DFT results

GGA-PBEsol run on CuS in P6̄m2 finished: ρ_calc = 4.86 g/cm³, DOS at EF = 0.27 per eV per atom [experimental value: CuS (covellite, P63/mmc): density = 4.8 g/cm³]
r²SCAN+rVV10 run on YSeS in Immm finished: ρ_calc = 4.69 g/cm³, energy above the lowest-energy combination of other phases = 11 meV atom⁻¹, crystal binding energy relative to isolated atoms = 5.33 eV per atom
r²SCAN run on KAuI₄O₁₂ in P1 finished: ρ_calc = 5.20 g/cm³, energy above the lowest-energy combination of other phases = -8 meV atom⁻¹, crystal binding energy relative to isolated atoms = 2.87 eV per atom
r²SCAN run on RaPd2Ge in R-3m finished: ρ_calc = 8.70 g/cm³, crystal binding energy relative to isolated atoms = 4.00 eV per atom, DOS at EF = 0.605 per eV per atom